Computed values

r2SCAN meta-GGA predicts that Hf2TiAuN (P4/mmm) has a CIELAB lightness L* of 76, a CIELAB a* of 0.00, a CIELAB b* of -1 and a chroma C* of 1.
r2SCAN meta-GGA predicts that InPd6Sc5 (Immm) has a CIELAB lightness L* of 69, a CIELAB a* of 7, a CIELAB b* of 14 and a chroma C* of 15.
r2SCAN meta-GGA gives PdRu2Sc8 (Imm2) a CIELAB lightness L* of 76, a CIELAB a* of 0.00, a CIELAB b* of 1 and a chroma C* of 1.
r2SCAN meta-GGA predicts that RuV2Nb (P4/mmm) has a CIELAB lightness L* of 84, a CIELAB a* of 1, a CIELAB b* of 5 and a chroma C* of 5.
r2SCAN meta-GGA gives Bi5GaPt4 (C2/m) a CIELAB lightness L* of 82, a CIELAB a* of -1, a CIELAB b* of 3 and a chroma C* of 4.
r2SCAN meta-GGA gives Zn2Pt3Hf2 (C2/m) a CIELAB lightness L* of 76, a CIELAB a* of -2, a CIELAB b* of 9 and a chroma C* of 9.
r2SCAN meta-GGA gives W4Mo3 (I4/mmm) a CIELAB lightness L* of 80, a CIELAB a* of 0.00, a CIELAB b* of 2 and a chroma C* of 2.
r2SCAN meta-GGA gives IrMg2B6 (Pbam) a CIELAB lightness L* of 71, a CIELAB a* of -3, a CIELAB b* of 3 and a chroma C* of 4.